First-principles data

When the recoil ejection of Cu from the surface of initially bare Cu(111), then modified (added O: 13.7 per nm²) (kick along the outward normal to the Cu atom, which has 4 Cu-Cu and 2 Cu-O bonds to the surface and lies 0.93 Å below the highest atom, 0.66 nm² cell at 0 K) is calculated with r2SCAN molecular dynamics (remark: not checked against measurements), the estimated asymptotic outward kinetic energy of Cu for an initial recoil energy of 7.974 eV is 0.73 eV and the estimated asymptotic outward kinetic energy of Cu for an initial recoil energy of 8.915 eV is 2.60 eV. When interstitial Ti near the interface of SiO2 on Si(001) (model 2) (1.0 Å into the Si from interface 1, bonded to 3 O + 1 Si at charge +2, bonded to 3 O + 1 Si at charge -1, Fermi level at the VBM of Si, against hcp Ti) is calculated with HISS (remark: one site in one model; not converged with the cell's size; a hybrid's energy for a metal is a doubtful reference; not checked against measurements), the formation energy, charge state +2 is -0.49 eV. We ran hybrid DFT (HSE06) on a Ga vacancy near the interface of Si3N4 on the polar faces of Al0.25Ga0.75N (5.8 Å into the Al0.25Ga0.75N from interface 1, the metal face, (0001), of Al0.25Ga0.75N against Si3N4, at a site bonded to 4 N) (remark: one site in one model; shallow levels aren't counted; the defect moves or rebonds away from this site) and found that its stable charge state at the VBM of Al₀.₂₅Ga₀.₇₅N is 4 e and its most stable defect charge when the Fermi energy is at the bottom of the Al₀.₂₅Ga₀.₇₅N conduction band is -3 e. We ran DFT-PBEsol on Cd-doped wurtzite ZnO with Cd on 25% of cation sites ((0001) film at -3% biaxial strain, one quasi-random Zn36Cd12O48 cell, uniform polarization reversal through the layered hexagonal structure) (remark: not checked against measurements) and found that its ferroelectric switching barrier is 322.8 meV per formula unit, its energy of the switched state referenced to the as-built state, dopants staying on the same sites is 0.8 meV per formula unit and its half the switched polarization along c is 93.3 μC/cm².